formula & space group & theory & result \\
\hline
Cs5GdS4 & P42mc & DFT-PBE & crystallographic density Dx 3.40 g/cc; E_compound − E_competing phases 44 meV atom⁻¹; crystal binding energy relative to isolated atoms 3.26 eV/atom \\
KCuCoSe2 & Cccm & DFT-r2SCAN & crystallographic density Dx 4.83 g/cc; E_compound − E_competing phases -21 meV atom⁻¹; crystal binding energy relative to isolated atoms 3.57 eV/atom \\
Zn2Ni3ScO8 & R-3m & DFT-r2SCAN & crystallographic density Dx 5.56 g/cc; E_compound − E_competing phases 45 meV atom⁻¹; crystal binding energy relative to isolated atoms 4.84 eV/atom; DOS at EF 0.21 per eV per atom \\
LiTbMg5 & I-4m2 & DFT-r2SCAN & crystallographic density Dx 2.90 g/cc; DOS at EF 0.433 per eV per atom \\
KNaLu2Te4 & R-3m & r²SCAN+rVV10 & crystallographic density Dx 6.01 g/cc; E_compound − E_competing phases 1 meV atom⁻¹; crystal binding energy relative to isolated atoms 4.19 eV/atom \\
Ca4InBr2Cl & Cmmm & r²SCAN+rVV10 & crystallographic density Dx 3.37 g/cc; crystal binding energy relative to isolated atoms 3.34 eV/atom; DOS at EF 0.437 per eV per atom \\
CeScSbH & I4/mmm & DFT-PBE & crystallographic density Dx 6.12 g/cc; E_compound − E_competing phases 48 meV atom⁻¹; crystal binding energy relative to isolated atoms 4.12 eV/atom; DOS at EF 1.91 per eV per atom \\
K2NaAlH5 & C2/m & DFT-r2SCAN & crystallographic density Dx 1.66 g/cc; E_compound − E_competing phases 27 meV atom⁻¹; crystal binding energy relative to isolated atoms 2.30 eV/atom \\